DFT results

excess nitrogen atom in a-Ru50Ta50, avg. across cells / r2SCAN on a learned potential's geometries (remark: a learned potential made the glass) / mean hop length along the easiest endless path: 1.5 Å